DFT results

Compound; System; Theory; Remark; Smallest bonded Ni–Si distance [angstrom]; Maximum bond distance r_max(Ni–Si) [angstrom]; Distance from surface Ni to the bonded Al atom of the adsorbate [angstrom]
clean (010) face of orthorhombic NiSi (Pnma, shortest axis b); "surface Ni atom (bonded to 4 Si, and to Al of the adsorbate; 0.1 Å below the adsorbate-free surface's top heavy atom) beside reacted AlMe2(OiPr) (split into C4H10AlO (on Ni and Si) and CH3 (on Si)), adsorbate coverage of 0.44 per nm²"; r2SCAN+rVV10; "the thin slab distorts; the surface is metastable, as it has a lower form; other products may be lower"; 2.23; 2.34; 2.43